Crystal	Symmetry	System	Functional	Remark	Result
Ge3Si2C	P3m1	-	HSE06	-	computed E_gap 0.0 eV
Mg3Zn2Sn	#123	-	vdW-DF-cx	-	density of states N(E) averaged over approximately EF ± 0.2 eV 0.364 states/eV per atom
Zr6CuGa	#200	-	r2SCAN	-	heat of formation -0.2 eV/atom
Cs5H3F2	#12	-2.4% biaxial strain in the (001) plane	PBE0-1/3	-	computed min. direct gap 5.152 eV
LaHfBiO6	#149	-	r2SCAN	without LO-TO splitting	highest phonon wavenumber at q = 0 (without LO–TO splitting) 637 cm-1
TiWMo2Si8	Pmmm	-	r2SCAN	-	resistivity ρ at 300 K 18 micro-ohm cm
AgNCO	#63	-	PBE0	-	computed min. direct gap 4.205 eV
La2PdZn	#38	-	HSE06	doubtful: it includes the strain energy of another functional's geometry	heat of formation -0.6 eV/atom
La6N4SeS	C2/m	-	MACE-MPA-0 (machine-learned potential)	-	bulk modulus K 94 GPa
NaKTe	F-43m	-	PET-MAD-S 1.6 (machine-learned potential)	-	Voigt–Reuss–Hill shear modulus 6.49 GPa; Young's modulus E in the Hill approximation 17.22 GPa; elastic constant C11 28.37 GPa; elastic constant C12 10.61 GPa; elastic constant C44 5.26 GPa; Poisson's ratio (Voigt–Reuss–Hill average) 0.326
La4O	#221	-1.6% biaxial strain in the (110) plane	TM	-	cell volume per atom 27 Å³/atom
PbLaLiSeTe2	#63	-	PBEsol	without LO-TO splitting	highest phonon wavenumber at q = 0 (without LO–TO splitting) 342 cm-1
Co2RhNi3Mg6	Immm	-	PBEsol	-	heat of formation 0.0 eV/atom
BaCdO2	#152	-	LDA	-	heat of formation -2.0 eV/atom
KCuCl2	#166	+2% biaxial strain in the (0001) plane	r2SCAN	-	cell volume per atom 36 Å³/atom
Sr4SnAs	#63	-	r2SCAN	without LO-TO splitting	highest phonon wavenumber at q = 0 (without LO–TO splitting) 162 cm-1